First-principles data

formula; space group; system; method; result
Co3 Fe2 Pt5; P4/mmm; -; HSE06; "near-Fermi-level density of states (DOS, window half-width ≈ 0.2 eV) 0.409 states/eV per atom; spin polarization near the Fermi level -47.89 %; max. atomic spin moment m_s 3.448 Bohr magnetons"
Cu4 Ni3; R3m; -; PBEsol; E_form 0.01 eV/atom
A-site-ordered perovskite LaRu4Cu3O12; -; N dopant on an O site, 1/24 substitution; PBEsol; near-Fermi-level density of states (DOS, window half-width ≈ 0.4 eV) 0.710 states/eV per atom
Cd1 Hg7 S3 Te5; P1; Bi dopant on a Te site (site 1 of 5), 1/10 substitution; HSE06; calculated energy gap between occupied and unoccupied states 0.000 eV